Calculated properties

When Ta3W2Rh (space group P4/mmm) is calculated with DFT-r2SCAN, the principal EFG component V_zz at the W site is 7.43 ×10²¹ V/m², the asymmetry parameter of the electric field gradient at W is 0.00, the principal EFG component V_zz at the Rh site is -8.95 ×10²¹ V/m² and the asymmetry parameter of the electric field gradient at Rh is 0.00.

When Mo2Rh5Pt2 (space group C2/m) is calculated with DFT-r2SCAN, the theoretical E_g is 0.00 eV.